{"compound": "tetragonal Na6AsPSe8", "space_group": "P-4", "system": "-0.75% equibiaxial strain in (001)", "method": "PBE", "V/N [Å³/atom]": 25.3}
{"compound": "HfZrO4", "space_group": "I-4m2", "method": "LDA", "computed band-gap energy [eV]": 3.91}
{"compound": "orthorhombic MoW", "space_group": "Amm2", "system": "-0.75% uniaxial strain parallel to [010]", "method": "EAM (force field)", "elastic strain energy [meV atom⁻¹]": 1.075, "applied uniaxial stress (σ > 0 for tension) [GPa]": -2.901}
{"compound": "rhombohedral AgHF2", "space_group": "R-3m", "system": "under 8 GPa pressure", "method": "PET-MAD-S 1.6 (machine-learned potential)", "V/N [Å³/atom]": 10.5}
{"compound": "monoclinic InGa2BN4", "space_group": "Pm", "method": "vdW-DF", "effective mass of electrons [m_e]": 0.21}
{"compound": "ZrGeSi2O8", "space_group": "P2/m", "method": "PBEsol", "computed smallest direct gap [eV]": 1.374}
{"compound": "rhombohedral Pd4Se3S5", "space_group": "R3", "system": "-0.8% equibiaxial strain in (0001)", "method": "MS2", "DOS within ~0.4 eV of EF [states/eV per atom]": 0.583}
{"compound": "cubic Sn8CaSr7O24", "space_group": "Pm-3m", "method": "PBE", "remark": "doubtful", "direction-averaged hole mass mh (harmonic mean) [m_e]": 1.038}